First-principles data

Bi₂LaTe₄I in P3m1
functional: r2SCAN with spin-orbit coupling
Eg (r2SCAN+SOC): 0.16 eV

LiBiO2 in Pmn21
functional: r2SCAN with spin-orbit coupling
Eg (r2SCAN+SOC): 1.44 eV